Relaxed structures from a DFT study of a vacancy of Si next to interstitial Li in Si (Fd-3m)

They can include metastable forms and reference structures, such as a clean host or a free molecule. Learned potentials proposed many of the starting structures, and made any amorphous part.

A periodic cell (LiSi255, charge +1, net moment 2 μB), relaxed in HSE06:
256
Lattice="-10.8781 10.8781 10.8781 10.8781 -10.8781 10.8781 10.8781 10.8781 -10.8781" pbc="T T T"
Si 10.883 10.856 -10.858
Si 9.516 9.505 -9.506
Si 10.88 8.151 -8.152
Si 8.163 10.879 -8.158
Si 9.518 6.795 -6.796
Si 14.951 6.8 -6.799
Si 6.805 9.521 -6.798
Si 5.447 5.442 -5.436
Si 10.879 5.441 -5.436
Si 8.162 8.159 -5.439
Si 5.46 10.898 -5.444
Si 4.1 4.075 -4.072
Si 9.518 4.081 -4.083
Si 14.951 4.079 -4.078
Si 6.806 6.801 -4.077
Si 12.238 6.804 -4.074
Si 9.521 9.518 -4.079
Si 4.113 9.55 -4.072
Si 6.811 12.249 -4.078
Si 5.45 2.712 -2.713
Si 10.88 2.726 -2.726
Si 2.775 5.414 -2.671
Si 8.163 5.439 -2.719
Si 13.597 5.442 -2.717
Si 5.447 8.16 -2.718
Si 10.879 8.166 -2.712
Si 2.721 10.883 -2.723
Si 8.162 10.877 -2.722
Si 5.438 13.598 -2.724
Si 4.082 1.357 -1.358
Si 9.516 1.371 -1.373
Si 14.954 1.358 -1.359
Si 6.805 4.08 -1.357
Si 12.238 4.081 -1.36
Si 17.673 4.067 -1.356
Si 9.521 6.799 -1.359
Si 1.372 9.521 -1.356
Si 6.804 9.52 -1.358
Si 4.08 12.241 -1.359
Si 6.795 14.958 -1.366
Si 4.067 17.678 -1.373
Si 1.359 20.39 -1.357
Si 20.389 1.325 -1.328
Si 1.362 4.077 -1.344
Si 4.113 6.806 -1.328
Si 5.441 -0.002 0.002
Si 10.883 0.02 -0.021
Si 16.319 0.002 -0.002
Si 2.725 2.713 0.007
Si 8.163 2.72 0.001
Si 13.598 2.723 -0.002
Si 0.003 5.436 0.009
Si 5.46 5.434 0.02
Si 10.88 5.44 0
Si 2.721 8.155 0.005
Si 8.161 8.156 0
Si 5.437 10.876 -0.002
Si 2.716 13.597 -0.002
Si 8.152 13.59 -0.012
Si -0.002 16.315 0
Si 5.418 16.312 -0.022
Si 2.719 19.032 0.001
Si 4.076 -1.359 1.358
Si 14.96 -1.359 1.357
Si 1.36 1.357 1.365
Si 6.797 1.362 1.359
Si 12.238 1.364 1.357
Si 17.676 1.358 1.363
Si -1.361 4.079 1.365
Si 4.082 4.078 1.365
Si 9.521 4.081 1.36
Si 14.958 4.079 1.359
Si 1.36 6.8 1.365
Si 6.811 6.8 1.372
Si 12.24 6.799 1.359
Si 4.08 9.519 1.363
Si 9.52 9.515 1.359
Si 1.36 12.237 1.359
Si 6.797 12.235 1.357
Si 4.074 14.957 1.357
Si 1.358 17.674 1.36
Si 16.328 -2.713 2.712
Si 2.72 -0.002 2.723
Si 8.161 0.005 2.717
Si 13.603 0.007 2.714
Si 0.001 2.719 2.722
Si 5.441 2.718 2.723
Si 10.879 2.722 2.719
Si 16.319 2.723 2.719
Si -2.722 5.443 2.72
Si 2.72 5.437 2.722
Si 8.165 5.436 2.727
Si 13.598 5.44 2.719
Si -0.004 8.16 2.72
Si 5.438 8.154 2.72
Si 10.879 8.157 2.719
Si 2.716 10.876 2.719
Si 8.152 10.867 2.712
Si -0.002 13.597 2.719
Si 5.432 13.591 2.714
Si -2.718 16.315 2.719
Si 2.717 16.315 2.719
Si 14.978 -4.072 4.076
Si 1.359 -1.361 4.081
Si 6.795 -1.357 4.067
Si 12.24 -1.345 4.077
Si -1.358 1.36 4.081
Si 4.08 1.358 4.079
Si 9.517 1.365 4.079
Si 14.96 1.364 4.079
Si -4.079 4.081 4.079
Si 1.359 4.079 4.08
Si 6.799 4.079 4.082
Si 12.237 4.08 4.08
Si -1.365 6.804 4.079
Si 4.079 6.796 4.081
Si 9.522 6.798 4.082
Si 1.357 9.517 4.079
Si 6.796 9.512 4.08
Si 12.236 9.516 4.081
Si -1.361 12.236 4.077
Si 4.074 12.235 4.079
Si 9.511 12.217 4.076
Si -4.077 14.958 4.081
Si 1.358 14.958 4.08
Si 6.783 14.955 4.077
Si 2.718 -2.718 5.443
Si 8.167 -2.729 5.432
Si 13.653 -2.672 5.414
Si 0.002 0 5.44
Si 5.439 0 5.444
Si 10.881 0.009 5.436
Si -2.713 2.726 5.437
Si 2.72 2.718 5.441
Si 8.156 2.72 5.443
Si 13.598 2.722 5.437
Si -0.003 5.441 5.438
Si 5.438 5.437 5.44
Si 10.875 5.437 5.442
Si -2.728 8.166 5.438
Si 2.712 8.151 5.437
Si 8.158 8.154 5.439
Si -0.002 10.878 5.437
Si 5.418 10.856 5.434
Si 10.875 10.87 5.442
Si 8.11 13.542 5.414
Si -2.718 13.597 5.438
Si 2.717 13.597 5.437
Si 5.429 16.314 5.436
Li 10.462 -5.025 5.855
Si 6.802 -4.092 6.787
Si 4.081 -1.361 6.802
Si 9.53 -1.364 6.787
Si 1.362 1.358 6.8
Si 6.8 1.357 6.802
Si 12.238 1.365 6.8
Si -1.357 4.082 6.798
Si 4.08 4.077 6.8
Si 9.513 4.079 6.804
Si 14.957 4.081 6.796
Si -4.08 6.799 6.796
Si 1.357 6.795 6.798
Si 6.798 6.796 6.799
Si 12.235 6.798 6.795
Si -6.798 9.515 6.797
Si -1.36 9.518 6.796
Si 4.067 9.505 6.801
Si 9.516 9.511 6.801
Si -4.076 12.237 6.797
Si 1.358 12.238 6.796
Si 6.766 12.204 6.806
Si 12.451 -3.976 6.903
Si 8.166 -5.447 8.151
Si 5.447 -2.723 8.156
Si 10.885 -2.728 8.15
Si 2.72 0.003 8.165
Si 8.161 -0.008 8.156
Si 0.001 2.719 8.157
Si 5.436 2.718 8.165
Si 10.874 2.72 8.161
Si -2.721 5.439 8.154
Si 2.72 5.437 8.157
Si 8.15 5.438 8.166
Si 13.59 5.436 8.152
Si -5.439 8.156 8.155
Si 0 8.159 8.154
Si 5.439 8.155 8.156
Si 10.878 8.154 8.159
Si -8.151 10.867 8.165
Si -2.718 10.877 8.155
Si 2.719 10.879 8.154
Si 8.157 10.87 8.16
Si 5.434 13.595 8.156
Si 4.081 -4.076 9.517
Si 9.53 -4.092 9.514
Si 6.8 -1.361 9.517
Si 1.36 -1.348 9.53
Si -1.359 1.358 9.515
Si 4.074 1.364 9.528
Si 9.515 1.357 9.517
Si 1.358 4.08 9.516
Si 6.787 4.078 9.53
Si 12.235 4.079 9.518
Si -1.362 6.801 9.511
Si 4.08 6.797 9.515
Si 9.518 6.796 9.519
Si -4.082 9.52 9.513
Si 1.359 9.521 9.512
Si 6.796 9.512 9.52
Si 8.161 -8.161 10.883
Si 5.438 -5.435 10.879
Si 2.72 -2.714 10.881
Si 8.161 -2.723 10.87
Si -0.004 0.016 10.895
Si 5.436 0.002 10.881
Si 10.873 0 10.878
Si 2.709 2.73 10.892
Si 8.152 2.718 10.881
Si -0.003 5.442 10.87
Si 5.422 5.443 10.895
Si -2.721 8.16 10.87
Si 2.727 8.165 10.866
Si 8.16 8.155 10.878
Si 6.8 -4.076 12.236
Si 9.515 -1.361 12.236
Si 4.074 -1.35 12.243
Si 6.788 1.364 12.243
Si -1.368 4.075 12.217
Si 9.517 4.077 12.237
Si -4.112 6.806 12.204
Si 1.363 6.806 12.217
Si 6.802 6.797 12.237
Si -1.368 9.55 12.204
Si 1.35 1.388 12.266
Si 4.051 4.088 12.266
Si -2.768 5.414 13.542
Si 0.025 8.206 13.542
Si 5.436 -2.714 13.596
Si 2.709 0.014 13.608
Si 8.152 0.003 13.596
Si 5.425 2.73 13.608
Si -0.032 2.762 13.64
Si 2.677 5.47 13.64
Si -5.445 8.155 13.596
Si -1.463 6.902 14.744
Si 4.08 -4.079 14.955
Si 6.786 -1.348 14.957
Si 4.05 1.388 14.967
Si 1.299 4.14 15.017
Si 5.438 -5.438 16.315
Si 2.72 -2.721 16.316
Si 5.422 0.017 16.321
Si 2.676 2.762 16.348
Si 1.363 1.339 17.684
Si -1.465 3.865 17.782
Si 0.025 2.663 19.085
